Calculated properties

crystal  symmetry  functional  remark  result
NaMg2AlS4  I-42m  HISS  doubtful  harmonic average of the effective mass of holes over crystal directions 1.793 m0
ordered NaCdAs0.5P0.5  P-4m2  PET-MAD-S 1.6 (machine-learned potential)  -  G_VRH 28.47 GPa; VRH-averaged elastic modulus E 70.92 GPa; energy relative to the composition-weighted average of NaCdAs and NaCdP in their F-43m forms 2.237 meV/atom; Poisson's ratio (Hill) 0.245; longitudinal sound velocity v_l (polycrystalline) 4.253 km/s; aggregate shear-wave velocity V_S 2.470 km/s